Computed values

| Compound | System | Functional | Remark | Result |
|---|---|---|---|---|
| Ir(EtCp)(chd) adsorbed on Ir(111) precovered with 3.7 NH per nm² | 1.61 nm² cell, chd: 1,3-cyclohexadiene | rev-vdW-DF2 | this method missed its lab check on clean surfaces; the layer has a lower arrangement that the search missed; the search may have missed a lower arrangement of the layer | energy of adsorption (negative = exothermic) -0.94 eV |
| MgCp2 adsorbed on Ge(100)-(2×1), with one OH and one H on each dimer, and every OH on the same side of the row | coverage 0.78 per nm², intact | rev-vdW-DF2//r2SCAN+rVV10 | not checked against measurements; partly dissociated, with a bond stretched by over 18% | adsorption energy, defined as E(adsorbate/surface) − E(surface) − E(free adsorbate) -0.93 eV |
| CF2 adsorbed on GaN(0001), with three F for every four top Ga atoms | coverage 0.95 per nm², intact | rev-vdW-DF2//r2SCAN+rVV10 | not checked against measurements; the slab has an unscreened polarization field; a bond of the surface opens | adsorption energy, defined as E(adsorbate/surface) − E(surface) − E(free adsorbate) -1.65 eV |
| Cu(hfac)(cod) adsorbed on Al-terminated θ-CuAl2(001) precovered with 1.6 hfac per nm² | 1.83 nm² cell, cod: 1,5-cyclooctadiene, hfac: hexafluoroacetylacetonate | optB88-vdW//rev-vdW-DF2 | the same calculation in rev-vdW-DF2 missed its lab check on clean surfaces; the surface itself rearranges; the layer rearranges into a higher form than its reference, and a lower one may exist; an adsorbed state may be short-lived; it may split as it lands | energy of adsorption (negative = exothermic) -3.04 eV |